r2SCAN gives Zr_Al (site 2 of 3) in FeAl6 (space group Cmcm) (1/24 substitution) (remark: doubtful: the result may have an error that comes from the set-up or the analysis) a mean distance from the doped site to its 11 nearest neighbours of 2.841 Å.
r2SCAN predicts that vanadium at the Al position (11-fold site) in Pt2Al3 (space group P-3m1) (1/27 substitution) (remark: doubtful) has a mean distance from the doped site to its 11 nearest neighbours of 2.808 Å.